First-principles data

We ran r2SCAN+U on rhombohedral Al2GeNiO6(01-15) (#146) and found that its surface energy σ is 1.70 J m⁻².
We ran r2SCAN+rVV10 on orthorhombic AgBi3(101) (#44) (remark: perhaps lowered by a distortion) and found that its surface energy σ is 0.50 J m⁻².
We ran r²SCAN on monoclinic DyNa2O6Re(001) (#14) (remark: may be polar) and found that its surface energy σ is 1.40 J m⁻².
We ran r²SCAN on a He(i) center in orthorhombic AlF3O3RbTa (#46) (remark: in a cell of 18 atoms) and found that its binding energy for single-He insertion is -0.26 eV and its relaxation volume Ω_rel of an interstitial helium atom is 3.4 Å³.
We ran r2SCAN0 on monoclinic LiO32Sr15 (#8) (remark: the magnetic order is undecided) and found that its maximum magnetic moment on an individual atom is 0.35 μB and its μ_0M_s is 0.02 T.
When hexagonal HfLiS8W3 (#194) (face: (0 0 1)) is calculated with r²SCAN, the area fraction of {0001} facets in the Wulff shape is 68 %.
When tetragonal Ir4K3P4 (#139) is calculated with r2SCAN+rVV10, the atomic volume is 23.6 Å3/atom.
When cubic Be2SiTa3(100) (#227) is calculated with r²SCAN, the WF is 4.52 eV.
When triclinic GaInMg6Te24Zn16 (#1) (no spin) is calculated with HSEsol, the calculated density is 5.19 g/cm^3.
When monoclinic As4Au11GeNiP8Tl5 (#6) is calculated with LDA, the magnetic moment per atom is 0.00 Bohr magnetons per atom.
We ran r2SCAN+rVV10 on tetragonal In2KPt2 (#139) and found that its ΔEf is -0.32 eV/atom.
When LiMgMn2Te4 (I-4) is calculated with r²SCAN, the ΔEf is -0.71 eV/atom.
When triclinic Ga3N5TiZn (#1) is calculated with r2SCANh, the ΔEf is -0.80 eV/atom.
Experiment gives Ni2P (P-62m) a formation enthalpy of -44 kcal/mol (298 K). When hexagonal dinickel phosphide (Ni2P) (#189) is calculated with r²SCAN, the ΔEf is -0.48 eV/atom.
We ran r2SCAN+rVV10 on rhombohedral IrO6Y3(0001) (#148) (remark: may be polar) and found that its surface energy σ is 1.52 J m⁻².
When monoclinic FO47Sn16TcZr7(11-1) (#8) is calculated with r²SCAN, the surface energy σ is 1.18 J m⁻².